* Zr8O3N2 (space group R-3m, no. 166), spin-orbit: if heavy: r2SCAN meta-GGA phonon-limited resistivity at 300 K along the best direction in r2SCAN, with any correction for spin-orbit coupling 88.71 μΩ cm, ratio of the highest to the lowest resistivity by direction in r2SCAN, with any correction for spin-orbit coupling 1.60, phonon-limited resistivity at 77 K by Ziman's formula in r2SCAN, with any correction for spin-orbit coupling 16.50 μΩ cm, rise of the phonon-limited resistivity with temperature at 300 K in r2SCAN, with any correction for spin-orbit coupling 0.386 % per K, Drude lifetime of the electrons at 300 K in r2SCAN, with any correction for spin-orbit coupling 7.8 fs, plasma energy in r2SCAN, with any correction for spin-orbit coupling 2.31 eV
* Sr3Rh4Si4 (space group I-43m): r2SCAN meta-GGA phonon-limited resistivity at 300 K along the best direction in r2SCAN, with any correction for spin-orbit coupling 81.54 μΩ cm
* Ba2RhAg (space group P63/mmc, no. 194): r2SCAN meta-GGA phonon-limited resistivity at 300 K along the best direction in r2SCAN, with any correction for spin-orbit coupling 22.31 μΩ cm
* KAg4In8 (space group I4/mmm): r2SCAN meta-GGA phonon-limited resistivity at 300 K along the best direction in r2SCAN, with any correction for spin-orbit coupling 22.44 μΩ cm
* TiNb3C4 (space group Cmmm): r2SCAN meta-GGA phonon-limited resistivity at 300 K along the best direction in r2SCAN, with any correction for spin-orbit coupling 22.47 μΩ cm
* LaCdAl (space group C2/m, no. 12): r2SCAN meta-GGA phonon-limited resistivity at 300 K along the best direction in r2SCAN, with any correction for spin-orbit coupling 44.37 μΩ cm
* Sc2GeAs (space group Cmcm, no. 63): r2SCAN meta-GGA phonon-limited resistivity at 300 K along the best direction in r2SCAN, with any correction for spin-orbit coupling 22.24 μΩ cm
* Pd2Ag (space group Immm, no. 71), spin-orbit: if heavy: r2SCAN meta-GGA phonon-limited resistivity at 300 K along the best direction in r2SCAN, with any correction for spin-orbit coupling 5.29 μΩ cm, ratio of the highest to the lowest resistivity by direction in r2SCAN, with any correction for spin-orbit coupling 1.28, phonon-limited resistivity at 77 K by Ziman's formula in r2SCAN, with any correction for spin-orbit coupling 1.03 μΩ cm, rise of the phonon-limited resistivity with temperature at 300 K in r2SCAN, with any correction for spin-orbit coupling 0.353 % per K, Drude lifetime of the electrons at 300 K in r2SCAN, with any correction for spin-orbit coupling 27.1 fs, plasma energy in r2SCAN 5.58 eV
* ErCu2Ga2 (space group I4/mmm, no. 139), spin-orbit: if heavy: r2SCAN meta-GGA phonon-limited resistivity at 300 K along the best direction in r2SCAN, with any correction for spin-orbit coupling 13.21 μΩ cm, ratio of the highest to the lowest resistivity by direction in r2SCAN, with any correction for spin-orbit coupling 1.44, phonon-limited resistivity at 77 K by Ziman's formula in r2SCAN, with any correction for spin-orbit coupling 3.40 μΩ cm, rise of the phonon-limited resistivity with temperature at 300 K 0.347 % per K, Drude lifetime of the electrons at 300 K in r2SCAN, with any correction for spin-orbit coupling 7.1 fs, plasma energy in r2SCAN, with any correction for spin-orbit coupling 6.45 eV
* Sc4Ni7Si6 (space group Im-3m, no. 229): r2SCAN meta-GGA phonon-limited resistivity at 300 K along the best direction in r2SCAN, with any correction for spin-orbit coupling 108.56 μΩ cm
* Mn5Si3-type Zr5Si3 (space group P63/mcm): r2SCAN meta-GGA phonon-limited resistivity at 300 K along the best direction in r2SCAN, with any correction for spin-orbit coupling 25.52 μΩ cm
* Zr4BN2 (space group C2/m, no. 12), spin-orbit: if heavy: r2SCAN meta-GGA phonon-limited resistivity at 300 K along the best direction in r2SCAN, with any correction for spin-orbit coupling 29.81 μΩ cm, ratio of the highest to the lowest resistivity by direction in r2SCAN, with any correction for spin-orbit coupling 1.71, phonon-limited resistivity at 77 K by Ziman's formula in r2SCAN, with any correction for spin-orbit coupling 3.27 μΩ cm, rise of the phonon-limited resistivity with temperature at 300 K 0.444 % per K, Drude lifetime of the electrons at 300 K in r2SCAN, with any correction for spin-orbit coupling 12.0 fs, plasma energy in r2SCAN, with any correction for spin-orbit coupling 3.27 eV
* Rh8Zn5B4 (space group Cmmm, no. 65): r2SCAN meta-GGA phonon-limited resistivity at 300 K along the best direction in r2SCAN, with any correction for spin-orbit coupling 8.88 μΩ cm
* InTi3N2 (space group P63/mmc, no. 194), spin-orbit: if heavy: r2SCAN meta-GGA phonon-limited resistivity at 300 K along the best direction in r2SCAN, with any correction for spin-orbit coupling 74.82 μΩ cm, ratio of the highest to the lowest resistivity by direction in r2SCAN, with any correction for spin-orbit coupling 1.05, phonon-limited resistivity at 77 K by Ziman's formula in r2SCAN, with any correction for spin-orbit coupling 5.62 μΩ cm, rise of the phonon-limited resistivity with temperature at 300 K in r2SCAN, with any correction for spin-orbit coupling 0.448 % per K, Drude lifetime of the electrons at 300 K in r2SCAN, with any correction for spin-orbit coupling 8.0 fs, plasma energy in r2SCAN, with any correction for spin-orbit coupling 2.82 eV
* YNiIn (space group P-62m, no. 189): r2SCAN meta-GGA phonon-limited resistivity at 300 K along the best direction in r2SCAN, with any correction for spin-orbit coupling 27.74 μΩ cm
* Pr4SiSe3 (space group I4/mmm, no. 139): r2SCAN meta-GGA phonon-limited resistivity at 300 K along the best direction in r2SCAN, with any correction for spin-orbit coupling 23.65 μΩ cm